{"compound": "Ga2AlN2As", "space_group": "Imm2, no. 44", "method": "r2SCAN meta-GGA", "atomic volume [Å³ per atom]": 14.2}
{"compound": "intermetallic Sc6Pt4AlGa", "space_group": "C2/m, no. 12", "method": "r2SCAN meta-GGA", "mass per unit volume [g cm⁻³]": 8.439, "average nearest-neighbor distance ⟨dNN⟩ [Å]": 2.709, "lattice constant a [Å]": 5.627, "b [Å]": 14.56, "c [Å]": 5.627, "conventional unit-cell parameter β [°]": 101.9}
{"compound": "ordered K1.5Na0.5Se", "space_group": "P-4m2, no. 115", "method": "optB88-vdW", "formation energy [eV per atom]": -1.27}
{"compound": "intermetallic AgY2", "space_group": "P4/mmm, no. 123", "system": "lattice fixed to that of MgY2", "method": "r2SCAN meta-GGA", "average nearest-neighbor distance ⟨dNN⟩ [Å]": 3.300, "average distance from the Ag site to its 13 nearest neighbors [Å]": 3.411}
{"compound": "HgSiTe", "space_group": "Pmn21, no. 31", "method": "DFT (PBEsol)", "formation energy [eV per atom]": 0.14}
{"compound": "GeSb2Se4", "space_group": "R-3m, no. 166", "system": "uniaxial [0001] strain of -2.25%, laterally clamped", "method": "r2SCAN+rVV10", "elastic strain energy [meV atom⁻¹]": 2.063, "tension-positive uniaxial stress [GPa]": -1.206}
{"compound": "SnGeSTe", "space_group": "Pm, no. 6", "method": "rev-vdW-DF2", "calculated band-gap energy [eV]": 0.00}
{"compound": "intermetallic Ir3Co", "space_group": "Pm-3m, no. 221", "system": "lattice fixed to that of Ir3Rh", "method": "PET-OMat-S (machine-learned potential)", "remark": "without LO-TO splitting", "highest optical phonon frequency at Γ [cm⁻¹]": 148}